Q: What does r2SCAN give for Sb substituting for C in CuBC4N4 [P-43m] (1 in 16)?
A: The d_avg (doped site to nearest atom) is 1.821 Å and the ΔV_atom/V_atom is 5.552 %.